DFT results

La2PdAs (space group Cmcm) was studied in r2SCAN+rVV10, where its n(La 5d) per atom summed over filled states equals 2.0, its occupied La 5d band center relative to the Fermi level equals -2.29 eV, its n(La 4f) per atom summed over filled states equals 0.2, its occupied La 4f band center relative to the Fermi level equals -2.10 eV, its n(Pd 4d) per atom summed over filled states equals 9.3 and its occupied Pd 4d band center relative to the Fermi level equals -3.22 eV.
CuPdO2 (space group Pmmm) was studied in r2SCAN+U, where its real part of the dielectric function at 633 nm equals 5.8 and its imaginary part of the relative permittivity at 633 nm equals 9.7.
Within r²SCAN, tetragonal VRh<sub>6</sub>Ir (space group No. 123) is found to have a n(V 3d) per atom summed over filled states of 3.7, an occupied V 3d band center relative to the Fermi level of -2.32 eV, a n(Rh 4d) per atom summed over filled states of 8.2, an occupied Rh 4d band center relative to the Fermi level of -3.24 eV, a n(Ir 5d) per atom summed over filled states of 7.8 and an occupied Ir 5d band center relative to the Fermi level of -3.48 eV.
rhombohedral SrNiPdGa (space group No. 160) was studied in r²SCAN, where its plasma frequency equals 5.24 eV, its Fermi velocity v<sub>F</sub> (rms) equals 6.48 ×10⁵ m/s, its figure of merit ρ<sub>0λ</sub> equals 12.1 ×10⁻¹⁶ Ω m², its smallest principal plasma frequency equals 2.22 eV, its highest plasma frequency ω<sub>p</sub> in any direction equals 6.22 eV and its figure of merit ρλ along the optimal transport axis equals 8.77 ×10⁻¹⁶ Ω m².
Within r2SCAN shifted to the HSE06 gap, rhombohedral CsBe<sub>2</sub>AcF<sub>8</sub> (space group No. 148) is found to have a direct absorption onset at α = 1 μm⁻¹ of 9.12 eV, a calculated absorption edge offset above E<sub>g</sub> of 0.51 eV, a direct absorption onset at α = 10 μm⁻¹ of 10.10 eV, an α at 589 nm (direct transitions only) of 0.00 per μm and an ideal solar conversion efficiency of a 0.5 micron thick PV cell without phonon-assisted absorption of 0.0 %.
Within r²SCAN, orthorhombic Ca<sub>2</sub>MnP<sub>2</sub> (space group No. 72) is found to have a n(Mn 3d) per atom summed over filled states of 5.6, a barycentre of the filled part of the Mn 3d band referenced to the valence band edge E<sub>v</sub> of -2.61 eV, a n(P 3p) per atom summed over filled states of 4.7 and a barycentre of the filled part of the P 3p band referenced to the valence band edge E<sub>v</sub> of -2.08 eV.
Within r²SCAN, AuInP2 (space group C2/m) is found to have an elastic tensor component C<sub>44</sub> of 28.2 GPa, an elastic tensor component C<sub>55</sub> of 32.7 GPa, an elastic tensor component C<sub>66</sub> of 36.0 GPa, an elastic tensor component C<sub>15</sub> of 29.6 GPa, an elastic tensor component C<sub>25</sub> of -16.1 GPa and an elastic tensor component C<sub>35</sub> of 10.9 GPa.
C10H10F2S2 (space group P-1) was studied in r2SCAN+rVV10 shifted to the HSE06 gap, where its static index of refraction (electronic only) equals 1.79, its electronic part of the relative permittivity (ε<sub>el</sub>) equals 3.19, its refractive index n (λ = 589 nm) equals 1.82, its static electronic birefringence equals 0.196, its birefringence Δn at 589 nm equals 0.213 and its ν<sub>d</sub> equals 28.
Cs3LuSb2O6 (space group P-3m1) was studied in HSE, where its calculated lowest direct bandgap equals 3.83 eV, its bandgap calculated with spin–orbit coupling (SOC) equals 3.63 eV and its calculated direct gap E<sub>g</sub>,dir with spin-orbit coupling included equals 3.78 eV.
Within r²SCAN, hexagonal Co<sub>2</sub>Sn<sub>3</sub> (space group No. 194) is found to have a volume of 18.8 Å3/atom.
Within r²SCAN, TiV3Mn4 (space group Pmmm) is found to have an E<sub>f</sub> of -0.20 eV/atom.
Sr2LaRuO6 (space group C2/m) was studied in r²SCAN, where its Bader volume averaged over Sr sites equals 17.3 Å3, its Bader volume averaged over La sites equals 17.8 Å3, its Bader volume averaged over Ru sites equals 9.8 Å3 and its Bader volume averaged over O sites equals 14.2 Å3.